Calculated properties

RbLiNb2O6 (R32)
functional: GGA-PBE
electron effective mass: 0.48 m0

10H-zinc sulfide, under an applied pressure of 3 GPa
functional: GGA-PBE
electron effective mass: 0.18 m0
lab value: ZnS (hexagonal (C6v)) at ambient pressure: electron mass 0.28 m_e (single crystal)

HfWO5 (Pmn21)
functional: GGA-PBE
electron effective mass: 0.66 m0

MgZnSi2N4 (P21)
functional: GGA-PBE
electron effective mass: 0.35 m0

low-temperature lithium arsenate, biaxial ε∥ = +0.5%, (001) plane
functional: r²SCAN+D4
electron effective mass: 0.60 m0

MgCd2Zn2Te5 (R3m)
functional: optB88-vdW
electron effective mass: 0.07 m0

Li2BeSiO4 (C2221), -1% biaxial strain in the (001) plane
functional: GGA-PBEsol
electron effective mass: 0.57 m0

In3Ga2AlP6 (Cm)
functional: DFT-LDA
electron effective mass: 0.10 m0

Hf2ZrTiO8 (Pmm2), under an applied pressure of 4.5 GPa
functional: PBE+U
remark: doubtful
electron effective mass: 2.67 m0

BaPb2As2O8 (P1), biaxial ε∥ = -2%, (010) plane
functional: GLLB-SC
electron effective mass: 0.59 m0

kesterite Ag2ZnSiSe4, +2% axial strain in the [100] direction
functional: GGA-PBE
electron effective mass: 0.10 m0

Cs2AgTaS4 (Fddd), +3% uniaxial strain along [100], other dimensions held
functional: AM05
electron effective mass: 2.43 m0

silicon carbide (SiC) (P-6m2), ε = +2% along [1-100], all other strain components zero
functional: LAK
electron effective mass: 0.45 m0
lab value: unstrained SiC (α, wurtzite, P63mc): electron mass 0.6 m_e

Ca2BiTaO6 (Pmm2)
functional: LAK
electron effective mass: 2.23 m0

Ge2PBr, isolated sheet
functional: GGA-PBEsol
electron effective mass: 0.18 m0

GaAl2BN4 (Pm)
functional: GGA-PBE
electron effective mass: 0.33 m0